{"compound": "AgHg2BS4", "space_group": "Pmn21, No. 31", "system": "In_{Hg}, 1 in 8", "method": "r2SCAN+D4", "substitution energy [eV]": -0.1}
{"compound": "ZrPtSSe3", "system": "In substituting for Zr in a sheet, 1 in 6", "method": "BLYP", "remark": "doubtful: it includes the strain energy of another functional's geometry", "substitution energy [eV]": 3.8}
{"compound": "UOS", "space_group": "P4/nmm, No. 129", "system": "As_{S}, 1 in 8", "method": "optPBE-vdW", "remark": "doubtful: it includes the strain energy of another functional's geometry", "substitution energy [eV]": 2.1}
{"compound": "In4AlAs3Sb2", "space_group": "R3m, No. 160", "system": "Bi_{Sb} (next to 4 In), 1 in 8", "method": "PBEsol", "substitution energy [eV]": 0.4}